Simulation summary

compound, space group, method, result
PtP2, C2/c, r2SCAN meta-GGA, heat of formation -0.68 eV/atom
BaCa4Mg, P4/mmm, HSE03, V/N 43.4 Å3/atom
Ta5Pt, Cmmm, DFT-LDA, DOS within ~0.2 eV of EF 0.759 states/eV per atom
Lu3FeSb, Pm-3m, HSEsol, DOS within ~0.2 eV of EF 0.811 states/eV per atom; Voigt–Reuss–Hill shear modulus 23.79 GPa; Young's modulus (Voigt–Reuss–Hill average) 63.79 GPa; Poisson's ratio (Hill) 0.341; longitudinal wave velocity of the polycrystalline aggregate 3.186 km/s; aggregate shear-wave velocity VS 1.567 km/s